First-principles data

When Mo3Ti2 in R-3m is calculated with r²SCAN, the density of states within about 0.2 eV of the Fermi level is 0.949 states/eV per atom. When MoZr5 in P4/mmm is calculated with r²SCAN+SOC, the density of states within about 0.2 eV of the Fermi level is 1.498 states/eV per atom. We ran PBEsol on the (11-20) surface plane of Ga2Y2Se in R-3m (4.1 Å thick film) and found that its density of states within about 0.2 eV of the Fermi level is 0.815 states/eV per atom. We ran HSE06 on a (110) film of CaScZnGa (about 7 Å thick, with La for the outermost Ca) and found that its density of states within about 0.2 eV of the Fermi level is 0.557 states/eV per atom. We ran mBEEF on GaNiRuMn in F-43m and found that its density of states within about 0.2 eV of the Fermi level is 0.403 states/eV per atom, its mean Fermi velocity is 2.506 10⁵ m/s, its spin polarisation near the Fermi level is 64.42 % and its largest spin moment on one atom is 3.568 μB. We ran PBEsol on the (001) surface plane of RhScAs in Pnma (3.7 Å thick film) and found that its density of states within about 0.2 eV of the Fermi level is 0.548 states/eV per atom. When the (001) surface of HfTiN2 in I41/amd (6.5 Å film) is calculated with r²SCAN+rVV10, the density of states within about 0.2 eV of the Fermi level is 0.439 states/eV per atom. When AuMgP in P3m1 is calculated with PBEsol, the density of states within about 0.2 eV of the Fermi level is 0.199 states/eV per atom, the shear modulus (Hill average) is 18.79 GPa, the Young's modulus (Hill average) is 52.16 GPa, the elastic constant C11 is 124.6 GPa, the elastic constant C12 is 79.41 GPa and the elastic constant C13 is 33.00 GPa.